2H-MoS2 in P63/mmc, Re on Mo's site next to a vacancy of S, 2H polytype, at the measured lattice, charge +1, atom: S with 1 Re at 2.37 Å and 2 Mo at 2.40 to 2.41 Å, 2.4 Å from the defect by r²SCAN ΔSCF (remark: such values missed their lab check, which had only other elements) => initial-state part of the S 2p shift (relative to the perfect crystal) 0.71 eV